Calculated properties

At the rVV10 level, monoclinic Nb3SeTe8 (No. 12) (applied [100]–[010] shear of +1.12%) shows a DOS within ~0.4 eV of EF of 0.725 states/eV per atom, an E_strain of 0.111 meV/atom and a tangential stress of 0.111 GPa.
At the SevenNet-0 (machine-learned potential) level, Ge4S5O3 (P1) shows an arithmetic mean of the Voigt and Reuss shear moduli of 15.07 GPa, a Hill-averaged Young's modulus of 36.21 GPa, a frequency of the highest optical mode at Γ in the computed cell of 750.1 cm^-1, an enthalpy of mixing ΔH_mix from the P41212 end members GeO2 and GeS2 of 57.29 meV/atom, a Voigt-Reuss-Hill Poisson ratio ν_VRH of 0.202 and a longitudinal acoustic velocity (polycrystalline average) of 3.544 km/s.
According to PBEsol, ZnCd3Te4 (Amm2) has a volume per atom of 34.3 Å^3/atom.
According to vdW-DF3-opt1, TaNbRuN3 (Amm2) (remark: doubtful: it includes the strain energy of another functional's geometry) has a formation energy from the elements of -0.78 eV per atom.
At the PET-OMat-S (machine-learned potential) level, rhombohedral AlIn3P3Sb (No. 160) (applied [0001]–[11-20] shear of +1.12%) shows a min. optical phonon freq. at Γ (imag. as negative) of 34.97 cm^-1.
At the BEEF-vdW level, HfZrMoNi (P4mm) shows a calculated band gap of 0.00 eV.
According to rev-vdW-DF2, PbHg4Se4Te (I-4m2) has a calculated band gap of 0.00 eV.
According to WC, orthorhombic BaCdF4 (No. 36) has a calculated band gap of 3.95 eV.
At the PET-OMat-S (machine-learned potential) level, orthorhombic Co2PbSn3 (No. 42) (under 2 GPa pressure) shows a min. optical phonon freq. at Γ (imag. as negative) of 91.15 cm^-1.
According to PET-OMat-S (machine-learned potential), YRu2Ga2C (P4/mmm) (remark: without LO-TO splitting) has a top zone-centre optical mode of 484 cm^-1.
At the OFR2 level, tetragonal AlGe2LaPt (No. 107) shows a formation energy from the elements of -0.84 eV per atom.
At the DD-PBE0+SOC level, tetragonal AgBaNaS4Sn (No. 82) (under 3 GPa pressure) shows a calculated band gap of 2.54 eV.
At the r2SCAN level, monoclinic NbO6SnTa (No. 8) (+1% (001) biaxial strain, out-of-plane dimension fixed) (remark: without LO-TO splitting) shows a top zone-centre optical mode of 852 cm^-1.
At the PBEsol level, monoclinic AsAuKRb (No. 11) (biaxially strained by -2.25% in the (010) plane) shows an E_strain of 4.532 meV/atom and a mean in-plane stress (negative in compression) of -1.086 GPa.
According to CHGNet 0.3.0 (machine-learned potential), cubic Ba2GaNbO6 (No. 225) (biaxially strained by +3% in the (111) plane) has a volume per atom of 14.2 Å^3/atom.
According to optB88-vdW, orthorhombic PdPtTa2 (No. 38) (remark: doubtful: it includes the strain energy of another functional's geometry) has a formation energy from the elements of -0.37 eV per atom.
At the HISS level, orthorhombic AlNiW2 (No. 25) shows a DOS within ~0.2 eV of EF of 0.592 states/eV per atom and an average Fermi velocity of 3.333 10⁵ m/s.
According to r2SCAN+rVV10, cubic Al2CoIr (No. 225) has a volume per atom of 12.4 Å^3/atom.
According to r2SCAN, orthorhombic Al2As3BiGa2 (No. 42) has a hole conductivity effective mass (directional harmonic mean) of 0.129 mₑ.
At the r2SCAN level, MoAs (P-6m2) (-2% uniaxial strain along [0001]) shows a volume per atom of 16.1 Å^3/atom.
At the PET-OMat-S (machine-learned potential) level, trigonal BaP2Pd2Sr (No. 164) (remark: without LO-TO splitting) shows a top zone-centre optical mode of 274 cm^-1.
According to PBEsol, orthorhombic ordered Ge0.25Si0.75 (No. 42) has a θD^el of 452.7 K.
According to rVV10, monoclinic ordered Sr0.5Ca0.5I2 (No. 10) has a min. optical phonon freq. at Γ (imag. as negative) of 37.74 cm^-1.
According to CHGNet 0.3.0 (machine-learned potential), tetragonal Ba2Ca6La3Sr (No. 107) (biaxially strained by +3% in the (110) plane) (remark: without LO-TO splitting) has a top zone-centre optical mode of 124 cm^-1.